Calculations on Ir₃TiY₂ (P6₃/mmc) with r²SCAN yield an average net Bader charge per Y atom of 1.64 e, an average net Bader charge per Ti atom of 1.34 e and an average net Bader charge per Ir atom of -1.54 e.
With r²SCAN, we obtain for GeS2 (I-42d) a compression modulus of 24 GPa. In the lab, GeS2 (amorphous) shows a bulk modulus of 13.5 GPa.
Calculations on americium(IV) oxide (Fm3̄m) with r²SCAN yield an orbital-resolved DOS at E_F for Am 6d (eV⁻¹ per Am atom) of 0.048, an orbital-resolved DOS at E_F for Am 5f (eV⁻¹ per Am atom) of 1.40 and an orbital-resolved DOS at E_F for O 2p (eV⁻¹ per O atom) of 0.29.
Calculations on B₈GdY (Cmmm) with r²SCAN yield a V/N of 10.2 Å3/atom.
Calculations on AlB₄Ta (Immm) with r²SCAN yield an orbital-resolved DOS at E_F for Ta 5d (eV⁻¹ per Ta atom) of 0.49, an orbital-resolved DOS at E_F for Al 3p (eV⁻¹ per Al atom) of 0.054 and an orbital-resolved DOS at E_F for B 2p (eV⁻¹ per B atom) of 0.073.
Calculations on La2AgSn2 (P4/mbm) with r²SCAN yield an interband part of Im ε(ω) at a photon energy of 3 eV of 13 and an interband part of Im ε(ω) at a photon energy of 5 eV of 7.8.
Calculations on GaLaMg₂Si (I4mm) with r²SCAN yield an orbital-resolved DOS at E_F for La 5d (eV⁻¹ per La atom) of 0.84, an orbital-resolved DOS at E_F for La 4f (eV⁻¹ per La atom) of 0.098, an orbital-resolved DOS at E_F for Ga 4s (eV⁻¹ per Ga atom) of 0.075, an orbital-resolved DOS at E_F for Ga 4p (eV⁻¹ per Ga atom) of 0.39 and an orbital-resolved DOS at E_F for Si 3p (eV⁻¹ per Si atom) of 0.23.
Calculations on S₆TbY₃ (P2₁/m) with r²SCAN (remark: 4f levels left out) yield a calculated minimum direct band gap of 1.46 eV.
With r²SCAN, we obtain for CuSc₂Si (Amm2) an EFG tensor eigenvalue V_zz for Cu of 2.87 ×10²¹ V/m², an asymmetry parameter of the electric field gradient at Cu of 0.32, a magnitude of C_Q(Cu) of 15.3 MHz, a max. NQR freq. (Cu) of 7.76 MHz, an EFG tensor eigenvalue V_zz for Si of -0.41 ×10²¹ V/m² and an asymmetry parameter of the electric field gradient at Si of 0.47.
With r²SCAN+rVV10 shifted to the HSE06 gap, we obtain for Ho2Se3 (Fddd) (remark: 4f levels left out) a calculated offset of the absorption onset above the band gap of 0.77 eV, a threshold energy for direct absorption of 10 per micrometer of 2.96 eV, a direct contribution to the absorption coefficient at 589 nm of 0.00 per μm and an ideal solar cell efficiency for a 0.5 μm thick absorber with direct absorption only of 6.6 %.
With r²SCAN, we obtain for C₂InO₆Tl (C2/c) a bulk modulus of 48.8 GPa.
With r²SCAN+U, we obtain for Hg1212 (P4/mmm) an average Bader volume of Ba of 24.0 Å^3, an average Bader volume of Ca of 11.1 Å^3, an average Bader volume of Cu of 10.5 Å^3, an average Bader volume of Hg of 31.8 Å^3 and an average Bader volume of O of 13.4 Å^3.
Calculations on C12H24Cl2N4NiO18Sr2 (P-1) with r²SCAN+U+rVV10 yield an EFG tensor eigenvalue V_zz for Sr of -1.38 ×10²¹ V/m², an asymmetry parameter of the electric field gradient at Sr of 0.84, a magnitude of C_Q(Sr) of 10.2 MHz, a max. NQR freq. (Sr) of 1.60 MHz, an EFG tensor eigenvalue V_zz for Ni of -3.98 ×10²¹ V/m² and an asymmetry parameter of the electric field gradient at Ni of 0.55.
With HSE06, we obtain for Ba₃Cr₂La₂O₁₅Ti₃ (Cmmm) a calculated energy gap of 2.88 eV.
With r²SCAN, we obtain for O₆RbSV (P2₁2₁2₁) an electron density-of-states effective mass of 8.5 m0, a conduction-band effective DOS at 300 K of 6.2e+20 per cm³, a splitting between the lowest and second-lowest conduction bands of 0.00 eV, a hole eff. mass of 33 m0, a valence band DOS mass of 18 m0 and a N_v at 300 K of 1.9e+21 per cm³.
With r²SCAN, we obtain for Ag₃AuLa (I4mm) a reflectivity (450 nm) of 47 %, a reflectivity (550 nm) of 60 %, a reflectivity (633 nm) of 65 % and a reflectivity (650 nm) of 65 %.